When substitutional As on the S site (As_S) (site 1 of 3) in PtSn2S6 (space group No. 164) (substitution level 1/24) is calculated with PBE+D3(BJ), the cell length a is 3.657 Å, the c is 16.09 Å, the mean distance between the dopant and its 3 nearest neighbours is 2.481 Å and the relative change in volume per atom is -0.699 %.

When a (001) surface slab of ZrC (roughly 9 angstroms thick) is calculated with GGA-PBEsol, the cell length a is 3.300 Å, the average nearest-neighbor distance is 2.282 Å and the separation of the outermost nuclei along the surface normal is 6.973 Å.

When a neutral Mo vacancy (V_Mo) (14-fold site) in Mo2WNb (space group No. 35) (supercell of 36 atoms) is calculated with GGA-PBE, the N(E) within ~0.4 eV of EF is 0.653 states/eV per atom.

We ran GGA-PBE on LaAlGe (space group I41md) and found that its N(E) within ~0.4 eV of EF is 0.327 states/eV per atom.

We ran LDA on NaLiSi4N6 (space group Cm) (remark: doubtful: it includes the strain energy of another functional's geometry) and found that its enthalpy of formation is -1.46 eV atom⁻¹.

We ran PET-MAD-S 1.6 (machine-learned potential) on the (100) surface of epsilon-Ti2N (space group P42/mnm) (9.9 Å film) and found that its surface energy is 2.94 J/m2.

When substitutional In on the Sn site (In_Sn) (next to 1 Ge and 3 Si) in ordered Si0.5Ge0.25Sn0.25 (space group No. 6) (biaxially strained by +1.5% in the (010) plane ({11-20} in parent hexagonal indices), 1 out of 8 replaced) is calculated with GGA-PBE, the cell length a is 7.239 Å, the b-axis lattice constant is 4.075 Å, the c is 7.274 Å, the mean distance between the dopant and its 4 nearest neighbours is 2.600 Å and the relative change in volume per atom is -0.324 %.

As measured, As2S3 (amorphous) has an optical gap of 2.4 eV (298 K, Tauc gap, approximate, optical absorption). We ran GW (G₀W₀@PBE) on As2S3 (space group No. 12) and found that its computed band gap is 1.28 eV.

We ran MACE-MPA-0 (machine-learned potential) on LiInS2 (space group R3m) and found that its Voigt–Reuss–Hill shear modulus is 9.64 GPa, its polycrystalline Young's modulus (Hill) is 27.06 GPa, its elastic stiffness coefficient c11 is 81.97 GPa, its elastic stiffness coefficient c12 is 51.82 GPa, its elastic stiffness coefficient c13 is 16.86 GPa and its elastic stiffness coefficient c33 is 86.99 GPa.

When a (0 1 0)-oriented surface of Ga4PAsSb2 (space group No. 8) (8.3 Å slab) is calculated with HSE06@PBE, the ionization potential is 5.12 eV.

We ran GGA-PBE on ScGa2As3 (space group No. 8) and found that its mean atomic volume is 25.6 Å^3/atom.

In experiments on bulk WS2 (P63/mmc), the smallest direct gap is 2.0 eV (300 K, A exciton transition energy, exciton binding not added). When a free-standing 2D crystal of tungstenite (WS2) (space group No. 194) (number of layers: 1) is calculated with LDA, the computed direct band gap is 2.049 eV.

When W2S2SeTe (space group No. 156) is calculated with r²SCAN+D3(BJ), the computed maximum bandgap in the neighbourhood of the Fermi energy is 0.653 eV and the computed energy gap between occupied and unoccupied states is 0.653 eV.

We ran GGA-PBE on Pb2SnCGe2 (space group No. 119) and found that its computed band gap is 0.00 eV.

We ran PBE+D3(BJ) on a neutral As vacancy in wurtzite AlAs (space group P63mc) (36-atom cell, Al-rich) (remark: doubtful: it includes the strain energy of another functional's geometry) and found that its E_form is 3.11 eV.

When Mo2WSi6 (space group No. 21) is calculated with GGA-PBEsol, the mean atomic volume is 13.3 Å^3/atom.